With r²SCAN+rVV10, we obtain for Tl2Cu2MnTe4 (space group C2/m) a band centre from the Fermi level (filled shells, Mn 3d) of -3.38 eV, an electrons per atom (filled shells, Te 5s) of 1.8, a band centre from the Fermi level (filled shells, Te 5s) of -11.28 eV, an electrons per atom (filled shells, Te 5p) of 4.5 and a band centre from the Fermi level (filled shells, Te 5p) of -2.74 eV.
Calculations on RbNp2Cl8 (space group P-1) with r²SCAN+U yield a band centre from the Fermi level (filled shells, Cl 3p) of -2.71 eV.
Calculations on WNb2Se2S4 (space group Cm, No. 8) with r²SCAN+rVV10 yield a band centre from the Fermi level (filled shells, S 3p) of -3.16 eV.
Calculations on Y7GeS5 (space group Cmcm, No. 63) with r2SCAN yield a band centre from the Fermi level (filled shells, S 3p) of -5.39 eV.
With r²SCAN+rVV10, we obtain for CaYbSbI (space group R3m) a band centre from the Fermi level (filled shells, Sb 5p) of -2.38 eV, an electrons per atom (filled shells, I 5p) of 5.4 and a band centre from the Fermi level (filled shells, I 5p) of -5.50 eV.
Calculations on BiY6P3Se2 (space group C2/m, No. 12) with r2SCAN yield a band centre from the Fermi level (filled shells, P 3p) of -3.32 eV, an electrons per atom (filled shells, Se 4p) of 4.7 and a band centre from the Fermi level (filled shells, Se 4p) of -4.52 eV.
Calculations on SnRh2S3 (space group P-3m1, No. 164) with r2SCAN yield a band centre from the Fermi level (filled shells, S 3p) of -3.85 eV.
With r²SCAN+rVV10, we obtain for Y5GeTe5 (space group C2/m, No. 12) a band centre from the Fermi level (filled shells, Te 5s) of -11.97 eV, an electrons per atom (filled shells, Te 5p) of 4.6 and a band centre from the Fermi level (filled shells, Te 5p) of -3.58 eV.
Calculations on YAsSe (space group I4/mmm, No. 139) with r2SCAN yield a band centre from the Fermi level (filled shells, Se 4p) of -2.53 eV.
With r²SCAN+rVV10, we obtain for CsAmS2 (space group R-3m) a band centre from the Fermi level (filled shells, S 3p) of -2.52 eV.
Calculations on Bi3La4Sb (space group P2/c, No. 13) with r²SCAN+rVV10 yield a band centre from the Fermi level (filled shells, Bi 6p) of -1.65 eV, an electrons per atom (filled shells, Sb 5s) of 1.5, a band centre from the Fermi level (filled shells, Sb 5s) of -8.60 eV, an electrons per atom (filled shells, Sb 5p) of 3.8 and a band centre from the Fermi level (filled shells, Sb 5p) of -1.79 eV.
With r²SCAN+rVV10, we obtain for TlCuMnTe2Se (space group P21/m) a band centre from the Fermi level (filled shells, Se 4p) of -3.16 eV.
With r²SCAN+rVV10, we obtain for Eu2CdAs2 (space group Cmc21) a band centre from the Fermi level (filled shells, As 4s) of -11.16 eV, an electrons per atom (filled shells, As 4p) of 4.0 and a band centre from the Fermi level (filled shells, As 4p) of -2.87 eV.
With r²SCAN+U+rVV10, we obtain for NiCu2Tl3Br9 (space group P-3m1, No. 164) a band centre from the Fermi level (filled shells, Ni 3d) of -3.66 eV, an electrons per atom (filled shells, Br 4p) of 5.4 and a band centre from the Fermi level (filled shells, Br 4p) of -1.88 eV.
Calculations on La4GeSeS2 (space group P2/m, No. 10) with r²SCAN+rVV10 yield a band centre from the Fermi level (filled shells, Ge 4p) of -1.44 eV, an electrons per atom (filled shells, Se 4p) of 4.5, a band centre from the Fermi level (filled shells, Se 4p) of -4.13 eV, an electrons per atom (filled shells, S 3p) of 4.5 and a band centre from the Fermi level (filled shells, S 3p) of -4.42 eV.
Calculations on Sn3TeSe2 (space group Immm) with r²SCAN+rVV10 yield a band centre from the Fermi level (filled shells, Te 5p) of -3.41 eV, an electrons per atom (filled shells, Se 4p) of 4.5 and a band centre from the Fermi level (filled shells, Se 4p) of -3.58 eV.
Calculations on Co2Y2Ge2C (space group C2/m, No. 12) with r2SCAN yield a band centre from the Fermi level (filled shells, Ge 4p) of -3.27 eV, an electrons per atom (filled shells, C 2p) of 3.2 and a band centre from the Fermi level (filled shells, C 2p) of -4.25 eV.
Calculations on CuSbSe3 (space group Cmc21, No. 36) with r²SCAN+rVV10 yield a band centre from the Fermi level (filled shells, Se 4p) of -2.96 eV.
With r2SCAN, we obtain for Ti2Ta4C3P3 (space group C2/c) a band centre from the Fermi level (filled shells, P 3p) of -4.30 eV.
With r2SCAN, we obtain for CuUAs2 (space group P4/nmm, No. 129) a band centre from the Fermi level (filled shells, As 4s) of -11.41 eV, an electrons per atom (filled shells, As 4p) of 3.5 and a band centre from the Fermi level (filled shells, As 4p) of -3.66 eV.
With r2SCAN, we obtain for V4Ta2C3P3 (space group C2/c, No. 15) a band centre from the Fermi level (filled shells, P 3p) of -4.51 eV.
With r²SCAN+rVV10, we obtain for Sn2SbTe (space group I41/amd, No. 141) a band centre from the Fermi level (filled shells, Sb 5p) of -2.90 eV, an electrons per atom (filled shells, Te 5s) of 1.8, a band centre from the Fermi level (filled shells, Te 5s) of -11.55 eV, an electrons per atom (filled shells, Te 5p) of 4.2 and a band centre from the Fermi level (filled shells, Te 5p) of -3.11 eV.
Calculations on ordered Hf0.5Zr0.5As (space group P63mc, No. 186) with r2SCAN yield a band centre from the Fermi level (filled shells, As 4p) of -4.02 eV.
With r2SCAN, we obtain for GaY6As2Se3 (space group C2/m, No. 12) a band centre from the Fermi level (filled shells, As 4s) of -11.30 eV, an electrons per atom (filled shells, As 4p) of 4.0, a band centre from the Fermi level (filled shells, As 4p) of -3.16 eV, an electrons per atom (filled shells, Se 4p) of 4.7 and a band centre from the Fermi level (filled shells, Se 4p) of -4.65 eV.
Calculations on Cd6Eu11Sb12 (space group C2/m, No. 12) with r²SCAN+rVV10 yield a band centre from the Fermi level (filled shells, Sb 5s) of -9.53 eV, an electrons per atom (filled shells, Sb 5p) of 3.9 and a band centre from the Fermi level (filled shells, Sb 5p) of -2.59 eV.
With r2SCAN, we obtain for TlLu2C (space group P63/mmc, No. 194) a band centre from the Fermi level (filled shells, Tl 6p) of -1.47 eV, an electrons per atom (filled shells, C 2p) of 3.4 and a band centre from the Fermi level (filled shells, C 2p) of -1.78 eV.
With r²SCAN+rVV10, we obtain for LaBi5 (space group Cmmm) a band centre from the Fermi level (filled shells, Bi 6p) of -2.73 eV.
With r²SCAN+rVV10, we obtain for PdAgTlBr5 (space group C2/c, No. 15) a band centre from the Fermi level (filled shells, Pd 4d) of -3.24 eV, an electrons per atom (filled shells, Br 4p) of 5.3 and a band centre from the Fermi level (filled shells, Br 4p) of -2.65 eV.
Calculations on Sn4SbTe3 (space group I4/mmm, No. 139) with r²SCAN+rVV10 yield a band centre from the Fermi level (filled shells, Sb 5p) of -2.75 eV, an electrons per atom (filled shells, Te 5s) of 1.8, a band centre from the Fermi level (filled shells, Te 5s) of -11.54 eV, an electrons per atom (filled shells, Te 5p) of 4.3 and a band centre from the Fermi level (filled shells, Te 5p) of -3.10 eV.
With r2SCAN, we obtain for Sc4Nb2C3Bi3 (space group C2/c, No. 15) a band centre from the Fermi level (filled shells, Bi 6s) of -11.66 eV, an electrons per atom (filled shells, Bi 6p) of 3.5 and a band centre from the Fermi level (filled shells, Bi 6p) of -3.52 eV.
Calculations on Np2NiCsS4 (space group Cmcm, No. 63) with r2SCAN yield a band centre from the Fermi level (filled shells, Np 5f) of -0.96 eV, an electrons per atom (filled shells, S 3p) of 4.6 and a band centre from the Fermi level (filled shells, S 3p) of -3.90 eV.
With r²SCAN+rVV10, we obtain for Sn2Cs3I9 (space group P-3m1, No. 164) a band centre from the Fermi level (filled shells, I 5p) of -2.28 eV.